When Mg3S2Se (R3) is calculated with PBE (remark: doubtful: it includes the strain energy of another functional's geometry), the formation enthalpy is -1.29 eV atom⁻¹.

When Zr3Nb3Hg2 (R32) (1 + 1 superlattice) is calculated with SevenNet-0 (machine-learned potential), the formation enthalpy is 0.03 eV atom⁻¹.

We ran PBE on TaNbAsP (Pmm2) (1/1 superlattice) and found that its formation enthalpy is -0.79 eV atom⁻¹.

We ran PBE on Zn₄S₂TeSe (P4̄m2) (2/2 superlattice) and found that its formation enthalpy is -0.65 eV atom⁻¹.